Calculated properties

crystal  space group  theory  remark  top zone-centre optical mode [cm^-1]
Sn2Zr3CGe4  Imm2  PET-OMAD-S (machine-learned potential)  without LO-TO splitting  500
GaIn2Sb3  Cmcm  PET-MAD-S 1.6 (machine-learned potential)  doubtful: it relaxed to a cell whose proportions differ from the given one's by over 8%; without LO-TO splitting  189